Calculated properties

| crystal | symmetry | system | functional | result |
|---|---|---|---|---|
| In4BSb2As3 | R3m | - | DFT (PBEsol) | density of states within about 0.2 eV of the Fermi level 0.146 states/eV per atom |
| Ni2SnSb | P-6m2 | ε_biax = +2.25% in the (11-20) plane | DFT (LDA) | density of states within about 0.2 eV of the Fermi level 0.533 states/eV per atom; mean Fermi velocity 6.042 10⁵ m/s |